r2SCAN+rVV10 run on substrate-free ZrO2 film 6 cation layers thick, cut parallel to the (101) plane of the tetragonal P42/nmc crystal, indexed on a 3.6 × 3.6 × 5.2 Å cell, with 2 H2O taken up on each face, doped with 1 Ti for Zr per 45 Å² cell, dopants in the middle layers (remark: not checked against measurements) finished: mean Ti ECoN = 4.2, ⟨d_bond⟩ of Ti = 1.904 Å, mean Ti Bader charge = 2.32 e, average change in bond vectors far from the dopants = 0.02 Å